LAK on r²SCAN geometries gives a Zn atom (bonded to 3 O and 1 H; to 4 O without the defect; 1.88 Å from the defect) at an O vacancy holding two H (charge 0; as two H on metals; the missing O was bonded to 2 In and 2 Zn; nearest metals In at 2.0 Å, Zn at 2.2 Å, In at 2.3 Å, Zn at 2.5 Å and Zn at 3.5 Å) in amorphous InGaZnO4 of low density (5.53 g/cm³) (remark: such values missed their lab check; a learned potential made the glass) a quadrupole coupling C_Q of ⁶⁷Zn of 34.3 MHz.